Simulation summary

monoclinic Ba4Zn2AsPBi2 [Cm] | PET-OMat-S (machine-learned potential) | polycrystalline transverse sound velocity: 1.622 km/s | θD^el: 165.1 K
Fe7WNi2 [Amm2] | PET-OMat-S (machine-learned potential) | polycrystalline transverse sound velocity: 2.538 km/s | θD^el: 372.2 K
monoclinic K4NiPdAs4 [C2/m] | DFT-PBEsol | polycrystalline transverse sound velocity: 1.837 km/s | θD^el: 203.6 K
monoclinic Mg3Zn2CdO6 [Pm] | MACE-MPA-0 (machine-learned potential) | polycrystalline transverse sound velocity: 2.918 km/s | θD^el: 415.2 K
monoclinic Be6Te5Se [Cm] | GFN1-xTB (tight binding) | polycrystalline transverse sound velocity: 3.399 km/s | θD^el: 407.7 K
cubic HfSc3N4 [Pm-3m] | DFT-r2SCAN | polycrystalline transverse sound velocity: 5.236 km/s | θD^el: 764.5 K
SrAlInS4 [Ama2] | PET-OMat-S+D3(BJ) (machine-learned potential) | polycrystalline transverse sound velocity: 2.549 km/s | θD^el: 291.9 K
Li8Na4HgPb3 [Pm-3m] | PET-OMat-S (machine-learned potential) | polycrystalline transverse sound velocity: 1.718 km/s | θD^el: 203.2 K
monoclinic CdZn5TeS2Se3 [Cm] | Stillinger-Weber (force field) | polycrystalline transverse sound velocity: 2.621 km/s | θD^el: 304.3 K
cubic Ba4SeS3 [Pm-3m] | PET-OMat-S (machine-learned potential) | polycrystalline transverse sound velocity: 2.314 km/s | θD^el: 234.9 K
monoclinic Sn4Hf3GeN8 [Pm] | PET-OMat-S (machine-learned potential) | polycrystalline transverse sound velocity: 2.229 km/s | θD^el: 290.4 K
orthorhombic HfSn3Si2Ge2O16 [Pmm2] | MACE-MPA-0 (machine-learned potential) | polycrystalline transverse sound velocity: 4.192 km/s | θD^el: 631.2 K